DFT results

α-aluminum(III) oxide (space group R-3c, rhombohedral), Ga_Al–H_i complex, total spin moment of 0 μB in the +1 charge state and 1 μB in the 0 charge state, with a metastable structure in the 0 charge state by HSE06 hybrid DFT (remark: one charge is never the lowest (negative U)) → ΔQ (+1/0) 2.36 amu^½ Å, maximum displacement of any atom between the q = +1 and q = 0 geometries 0.51 angstrom
diamond cubic elemental silicon (space group Fd-3m, cubic), C_Si–Cl_i complex, total magnetic moment 0 μB for q = +1 and 1 μB for q = 0 by HISS → ΔQ (+1/0) 1.78 amu^½ Å, maximum displacement of any atom between the q = +1 and q = 0 geometries 0.23 angstrom